compound	symmetry	method	bulk modulus [GPa]
Fe-Ga compound Fe31Ga	#225	r2SCAN	179
double perovskite lanthanum magnesium titanate	-	r²SCAN+rVV10	163
Li5Cu2Ni3O10 (lithium copper nickel oxide)	#2	r2SCAN	140
ordered CoGe0.0625Si0.9375	#225	r2SCAN	219
thallium(I) orthoborate (Tl3BO3)	#176	r2SCAN	26
Sc3Si5	P-62m	PBEsol	108
Al4SnO7 (aluminum tin oxide)	#31	r2SCAN	53
Ca-Pd-Cu compound CaPdCu	#74	r2SCAN	90
Fe4AlSi3	R3	r2SCAN	179
MnW12Mo11O48 (manganese tungsten molybdenum oxide)	#65	r²SCAN+U	229
LiPt2Te3	P-3m1	r²SCAN+rVV10	38
ordered In0.75Ga0.25P	#121	r²SCAN+rVV10	75